DFT results

When the reaction Pt(acac)2(g) + SiH3N(CH3)2(g) → PtSi(s) + 2 CH3C(O)CHCCH2(g) + CH3NCH2(g) + H2(g) + 2 H2O(g) (acac: acetylacetonate) is calculated with RPBE//rev-vdW-DF2 (remark: this method missed its lab check, putting depositions too far uphill), the reaction energy without zero-point or thermal corrections is 1.65 eV, the ΔG_rxn (200 °C, each gas at 1 bar) is -1.82 eV, the ΔG_rxn (300 °C, each gas at 1 bar) is -2.48 eV and the ΔG_rxn (400 °C, each gas at 1 bar) is -3.13 eV.

When Al substituting for Nb in amorphous Ni₆₀Nb₄₀ (average over sites) is calculated with r²SCAN (remark: not checked against measurements; a learned potential made the glass; only 2 sites gave a value), the site-substitution energy against elemental bulk Al and Nb is -0.58 eV.

We ran DD-RSH-CAM on P on O's site in wurtzite BeO [P63mc] (remark: this method missed its lab check on levels) and found that its 0–0 transition energy for electron capture starting from charge state 0 is 5.93 eV, its dFC (electron capture, initial charge state 0) is 1.21 eV, its average phonon energy for electron capture in charge state 0 is 113 meV, its Huang–Rhys factor (lower bound) for electron capture in the 0 charge state is 10.7, its classical ΔEb for nonradiative electron capture at charge 0 is 4.62 eV and its luminescence peak if a centre of charge 0 captures an electron radiatively is 4.72 eV.

We ran RPBE//rev-vdW-DF2 on the elementary step Mo(N(CH₃)₂)(NH₂)* → Mo(NH₂)* + N(CH₃)₂* over β-Mo₂N(001) with mixed Mo/N termination (remark: the saddle has no imaginary mode on a rigid slab; an earlier saddle may be higher) and found that its transition-state energy relative to the adsorbed reactant is 1.37 eV.

We ran ωB97M-V/SMD//B3LYP-D4 with no outer waters and a literature proton hydration energy on the deprotonation of C₃H₄NS⁺ to C₃H₃NS and H⁺ in aqueous solution (ligand, in any protonation state: thiazole) (remark: this method missed its lab check; the method's mean absolute error on like measurements is 3.0 log units) and found that its acid dissociation constant (pKa) at 25 °C is -1.4 and its standard Gibbs free energy of reaction at 25 °C is -7.8 kJ mol⁻¹.

We ran HSE06 on r2SCAN geometries on ZnO:S (P63mc, [S] = 1.2×10²¹ cm⁻³, 2.78% of O sites) (neutral dopants in a periodic supercell, undoped r2SCAN lattice parameters, without SOC) (remark: not checked against measurements) and found that its free carriers per dopant in the host bands is 0.00, its theoretical band gap of the pristine host is 2.514 eV and its theoretical doped-supercell band gap (filled to empty bands, sampled k-points) is 2.414 eV.

We ran PBEsol on interstitial hydrogen diffusion in C54-TiSi₂ (path: the lowest for long-range travel along one line) (remark: not checked against measurements) and found that its diffusion barrier is 0.44 eV.

When tetragonal Pd₅HgAs [#123] (r²SCAN geometry) is calculated with r2SCAN+SOC + Boltzmann transport with a constant mean free path (remark: the same calculation in r2SCAN missed its lab check), the Hall carrier concentration nH at 295 K (from the magnitude of the mean RH) is 4.02 ×10²² cm⁻³ and the Hall mobility per nm of mean free path at 295 K is 1.12 cm² V⁻¹ s⁻¹.

When an isolated pair of neutral Fe atoms (lowest electronic state found, head-on collision, by centre-of-mass energy) is calculated with scalar-relativistic CCSD(T) (remark: not checked against measurements), the r_min at 10 eV is 1.312 Å, the r_min at 30 eV is 1.115 Å, the r_min at 100 eV is 0.900 Å, the r_min at 300 eV is 0.702 Å, the r_min at 1000 eV is 0.514 Å and the r_min at 3000 eV is 0.3599 Å.

We ran LAK on r2SCAN geometries on a Ga atom (with a share of the trapped electrons; neighbours O at 1.91, 1.92 and 1.94 Å; nearest metal Zn at 2.51 Å; 1.72 Å from the defect) at an O vacancy holding one H (charge -1; as H on metal; the missing O was bonded to 1 Ga and 2 Zn; nearest metals Zn at 1.6 Å, Ga at 1.7 Å, Zn at 2.1 Å, Zn at 2.8 Å and Zn at 3.7 Å) in a-InGaZnO₄ at a low density of 5.24 g/cm³ (remark: such values missed their lab check; a learned potential made the glass; it may ionize in a larger cell; metals trap two of the electrons, and in HSE06 such forms are almost never as stable as charge +1) and found that its ⁷¹Ga quadrupole coupling C_Q (eQV_zz/h) is -19.8 MHz and its EFG asymmetry parameter η is 0.59.

We ran r2SCAN on r2SCAN+rVV10 geometries on a Hf atom (in a molecule with no bond to the surface; bonded to 4 N) of intact adsorbed Hf(NEt2)4 on α-cristobalite SiO2(101) with 4.9 single silanols per nm² (coverage 0.61 per nm²) (remark: at best metastable, as a reacted form is lower) and found that its Bader atomic charge q(Hf) in the electronic ground state is 2.32 e, its Bader charge on Hf in the core-hole state, including the charge of the hole is 2.30 e and its Bader electron gain ΔN of the adsorbate in response to core ionization (overestimates the transferred charge) is 0.08.

We ran r²SCAN on the point defect Cu_Hf in monoclinic HfZrO₄ [#7] (polar orthorhombic phase, alternating Hf/Zr (001) layers, charge state -3) (remark: such values missed their lab check) and found that its initial-state O 1s core-level binding-energy shift relative to the perfect crystal (single atom 3.1 Å from the defect center, lower value of the 2 inequivalent sites at that distance) is -1.06 eV, its O 1s BE(defective) − BE(pristine), initial state only, single atom, higher-valued of 2 kinds of site at 3.1 Å from the defect centre is -0.88 eV, its O 1s EB(defective) − EB(pristine) in the initial-state picture for an atom 3.3 Å from the defect centre is -0.31 eV and its O 1s EB(defective) − EB(pristine) in the initial-state picture for an atom 3.5 Å from the defect centre is -0.37 eV.

When Si₄O₅N₂/Si(001) interface with a nearby nitrogen vacancy (1.7 Å from interface 1 in a-Si₄O₅N₂, coordinated by 3 Si) is calculated with HSE06 (remark: one site in one model; not converged with the cell's size; this method missed its lab check), the Fermi energy relative to the Si VBM at which charge states +1 and -1 are equally stable is 0.77 eV, the thermodynamic transition level (+1/-1), energy below the conduction band minimum of Si is 0.36 eV, the defect level (+1/-1) above EV of a-Si₄O₅N₂ is 3.21 eV and the trap depth below the conduction band of amorphous Si₄O₅N₂, +1/-1 transition is 2.79 eV.

We ran transition-state theory on ωB97M-V//r2SCAN+rVV10 on the reaction O-H* + O-HfCl3* → (O)2HfCl2* + HCl (later ligand exchange; following O-H* + HfCl4 → O-HfCl3* + HCl; the grafted Hf is bonded to two O and one OH of the surface) on m-HfO₂(1̄11) surface with mixed hydroxylation, 2.3 bridging and 2.3 terminal OH per nm² (1.31 nm² slab cell) (remark: r2SCAN+rVV10 missed its lab check on barriers; the products lie above the transition state) and found that its log10 of the rate coefficient for crossing the barrier, in s⁻¹, at 100 °C is -7.5, its log10 of the rate coefficient for crossing the barrier, in s⁻¹, at 200 °C is -3.0, its log10 of the rate coefficient for crossing the barrier, in s⁻¹, at 300 °C is -0.1 and its log10 of the rate coefficient for crossing the barrier, in s⁻¹, at 400 °C is 2.0.

When Lu(C₅H₅)₃ (solid) (molecular crystal, space group P212121, 4 formula units per primitive cell, hypothetical packing copied from the Yb analogue) is calculated with PBE0-D4//rev-vdW-DF2 (remark: the same calculation in rev-vdW-DF2 missed its lab check on differences between like compounds), the electronic sublimation energy (no vibrational corrections) is 101.9 kJ mol⁻¹, the ΔH_subl at T = 298 K is 96.4 kJ mol⁻¹ and the DFT-D4 dispersion term in the electronic sublimation energy is 103.2 kJ mol⁻¹.

We ran r2SCAN-D4//PBE0-D3(BJ) on the gas-phase reaction Ba(OMe)2 → Ba(OMe) + OMe (remark: not checked against measurements) and found that its BDE_298 is 367.4 kJ mol⁻¹.

When wurtzite-structure AlN containing 16.7 at.% zinc and 16.7 at.% titanium relative to total cations ((0001)-oriented film at -2% biaxial strain, single Al₃₂Zn₈Ti₈N₄₈ special quasirandom structure) is calculated with r2SCAN+rVV10, the Q_Bader(Al), mean is 2.50 e, the Q_Bader(Zn), mean is 1.10 e, the Q_Bader(Ti), mean is 2.03 e and the Q_Bader(N), mean is -2.19 e.

When interstitial hydrogen near the Si₃N₄/Si(001) heterointerface (0.5 Å on the Si side of interface 1, coordinated by 1 N at charge +1 and by 2 Si at charge -1) is calculated with HISS (remark: one site in one model; shallow levels aren't counted), the defect charge stable across the Si bandgap is 1 e.

When layered hexagonal AlN (constrained planar) with 50% of the cations replaced by Sc in complete columns along the c axis (no applied stress or strain, modeled with an Al₂₄Sc₂₄N₄₈ cell) is calculated with LDA, the lattice parameter a is 3.461 Å and the lattice constant c is 4.322 Å.

When the process RhCl₂(OH)(g) + e⁻ → RhCl(OH)(g) + Cl⁺(g) + 2e⁻ is calculated with CCSD(T)//ωB97X-D3(BJ) (remark: not checked against measurements; some of this molecule's thresholds have a large triples correction; a ground state's spin is unsure), the thermodynamic energy threshold E_thr at 0 K is 15.30 eV.

We ran DD-PBE0 on HSE06 geometries on the point defect Hfᵢ in c-Si (charge 0, spin 1, about C3v symmetry, nucleus: Si with 4 Si at 2.35 to 2.36 Å, 5.95 Å from the atom with the most spin, mean of 6 alike) (remark: the ground state is unsure; sensitive to the k-mesh; the isotropic part lacks core polarization) and found that its isotropic HFCC of ²⁹Si is -7.07 MHz and its axial component b of the ²⁹Si hyperfine tensor (A∥ = a + 2b) is -0.41 MHz.

We ran LAK on r2SCAN geometries on an O atom (neighbours Zn at 1.98 Å (which has 4 O), Zn at 1.99 Å (4 O), In at 2.19 Å (5 O), In at 2.40 Å (6 O); 2.53 Å from the defect) at interstitial H (charge -1; as H on metal; nearest metals In at 1.8 Å, In at 2.0 Å, Zn at 3.0 Å, Zn at 3.0 Å and Zn at 3.2 Å) in a-InGaZnO (In:Ga:Zn = 1:1:4) (remark: such values missed their lab check; a learned potential made the glass; usually not the lowest form at this charge; includes a lasting rearrangement of the glass; the sign means little, as η is near 1) and found that its C_Q(¹⁷O) is 2.45 MHz and its EFG asymmetry parameter η is 0.93.

We ran HSE06 on tetragonal (P42/nmc) ZrO2 with Ga on 12.5% of the cation sites and Ta on 12.5% of the cation sites (stress-free, one quasi-random Zr24Ga4Ta4O64 cell) (remark: not checked against measurements; the tetragonal cell is distorted, and is tetragonal only on average) and found that its shortest edge length of the pseudo-cubic unit cell is 5.031 Å, its middle pseudocubic lattice parameter is 5.038 Å and its max(apc, bpc, cpc) is 5.307 Å.

When the reaction Si-C + HCl → Si-Cl + H-C of one molecule with one Si-C bond in hydrogenated a-SiCN containing 39 atom % H (Si₃₆N₂₂C₂₈H₅₄ supercell) (at one 1.91 Å bond picked as typical, with the attacked Si bonded to 1 N and 3 C, and the leaving C to 4 Si at angles of 99°, 102° and 108° to the bond, in the product) is calculated with r2SCAN+rVV10 (remark: the glass is a bond-switching model; the molecule splits at another bond first), the interatomic distance from the attacked Si center to the leaving-group C is 3.35 Å, the distance between the attacked Si and the Cl of the molecule is 2.11 Å, the Cl(molecule)–H(transferred) distance is 2.66 Å and the distance between the leaving-group carbon and the transferring hydrogen is 1.09 Å.